{"compound": "MoSe3TeW", "space_group": "P3m1", "system": "Ta replacing W (Ta_W), sublattice concentration 1/4", "method": "DFT-PBEsol", "remark": "doubtful", "net magnetic moment of the simulation cell (spin only) [μB]": 0.458, "largest on-site spin moment [μB]": 0.062}